Task: estimate the DFT-r2SCAN result for IrLa$_{2}$SrBa in P4/mmm.
Answer: field gradient Vzz (Ba) 0.17 ×10²¹ V/m², quadrupole coupling size (Ba) 0.958 MHz and highest NQR line (Ba) 0.479 MHz

Task: estimate the DFT-r2SCAN result for Au6GeBi2 in P-3m1.
Answer: field gradient Vzz (Au) -7.13 ×10²¹ V/m², field gradient's asymmetry (Au) 0.25, quadrupole coupling size (Au) 94.3 MHz and highest NQR line (Au) 47.7 MHz